Calculated properties

PET-MAD-S 1.6 (machine-learned potential) predicts that RhIr3CaSr (space group R-3m, no. 166) has a mean atomic volume of 18.4 Å³ per atom.

BEEF-vdW gives BiCu2Mg2Sb (space group P-4m2, no. 115) a formation energy from the elements of -0.16 eV per atom.

MACE-MPA-0 (machine-learned potential) gives CrZrP (space group Pnma, no. 62) a Voigt–Reuss–Hill shear modulus of 79.33 GPa, an E_VRH of 202.6 GPa, a Poisson's ratio (Hill) of 0.277, a longitudinal wave velocity of the polycrystalline aggregate of 6.287 km/s, an isotropic aggregate VS of 3.492 km/s and an elastic Debye temperature θD of 471.4 K.

PET-OMat-S (machine-learned potential) predicts that CaIn2 (space group P63/mmc) (+3% biaxial strain in the (11-20) plane) has a mean atomic volume of 28.9 Å³ per atom.